- CsRbK₂O₄ (C2): r2SCANh (remark: doubtful: it includes the strain energy of another functional's geometry) mixing energy relative to CsKO₂ and RbKO₂ in the C2/c structure 2.245 meV/atom